Calculated properties

Task: estimate the r²SCAN+U result for Ba3Cr7La7O30Ti3 in P1.
Answer: C24 -3.2 GPa, C25 3.1 GPa, C26 0.4 GPa, C34 0.7 GPa, C35 -1.7 GPa and C36 -0.1 GPa

Q: What does r2SCAN give for LaMg2Rh in Cmcm?
A: The shear modulus is 21.0 GPa, the Young's modulus of elasticity is 55.5 GPa, the ν is 0.32, the crystallographic density Dx is 5.21 g/cc, the bulk modulus under hydrostatic loading is 52.2 GPa and the universal elastic anisotropy (AU) is 2.5.

Q: What does r2SCAN give for Ba2O5Sc2 in Pnma?
A: The EFG Vzz (Ba) is 8.50 ×10²¹ V/m², the η of the EFG at Ba is 0.48, the Ba quadrupolar coupling magnitude is 48.5 MHz and the highest-frequency Ba NQR line is 25.2 MHz.

Q: What does r2SCAN give for NiPtZr in Cmcm?
A: The Bader partial charge averaged over Zr sites is 1.73 e, the Bader partial charge averaged over Ni sites is -0.58 e and the Bader partial charge averaged over Pt sites is -1.15 e.

Q: What does r2SCAN give for CoMoW in Fddd?
A: The density of electronic states at εF is 0.68 per eV per atom.

Task: estimate the r²SCAN+rVV10 result for C4H14Br4N2Pb in P-1.
Answer: computed Eg^dir (with SOC) 2.08 eV

Q: What does r²SCAN+rVV10 give for Ba6SSe2Te3 in C2/m?
A: The C11 is 82.5 GPa, the C12 is 13.4 GPa, the C13 is 14.8 GPa, the C22 is 63.2 GPa, the C23 is 34.1 GPa and the C33 is 61.6 GPa.

Task: estimate the r2SCAN result for Au3GaIn2 in Cmcm.
Answer: interband contribution to ε2 at 0.5 eV 78, interband contribution to ε2 at 0.75 eV 55, interband contribution to ε2 at 1 eV 37, interband contribution to ε2 at 1.25 eV 30, interband contribution to ε2 at 1.5 eV 29 and interband contribution to ε2 at 2 eV 22

Q: What does r2SCAN give for Pt2Sb2ScY in Pm?
A: The V/N is 22.6 A^3/atom.

Q: What does r²SCAN+rVV10 give for Br5LiRbSc in C2/c?
A: The computed energy gap is 3.32 eV.

Task: estimate the HSE06 result for AgAs3Cu4O12 in C2/c.
Answer: computed direct band gap 3.35 eV

Q: What does r2SCAN give for Sc2RhPdGa4 in Amm2?
A: The real relative permittivity (n² − k²) at 633 nm is -1.8 and the imaginary part of the dielectric function at 633 nm is 16.